Simulation summary

r²SCAN+rVV10 gives inverse trirutile Cr2TeO6 a ρ_calc of 5.85 g/cm^3, a formation energy ΔEcp relative to the most competing phases of -82 meV atom⁻¹ and a crystal binding energy relative to isolated atoms of 4.96 eV/atom.

DFT (r2SCAN) predicts that KSi2BO6 (P1) has an E_form of -2.80 eV/atom.

r²SCAN+U predicts that CuMn2F6 (Cmmm) has a max. atomic moment of 4.04 μ_B, a Js of 0.79 T, an abs(P(EF)) of 100 % and an E(lowest non-FM order) − E(FM) of 24 meV per magnetic atom.

DFT (r2SCAN) gives CsAgTe (Pnma) an E_form of -0.73 eV/atom.

DFT-PBE predicts that Pr3Mg3Cu2Ag (P-62m) has a bulk modulus B0 of 52 GPa.

DFT (r2SCAN) gives Sr2RhSi3 (P6/mmm) a ρ_calc of 4.38 g/cm^3, a formation energy ΔEcp relative to the most competing phases of 52 meV atom⁻¹, a crystal binding energy relative to isolated atoms of 4.48 eV/atom and a total DOS at the Fermi energy of 0.54 per eV per atom.

r²SCAN+rVV10 gives RbNiO2 (I-42d) a volume of 15.6 Å³/atom.

DFT-PBE gives HfZn2Ga2 (Cmmm) a ρ_calc of 9.05 g/cm^3, a formation energy ΔEcp relative to the most competing phases of 14 meV atom⁻¹, a crystal binding energy relative to isolated atoms of 3.06 eV/atom and a total DOS at the Fermi energy of 0.31 per eV per atom.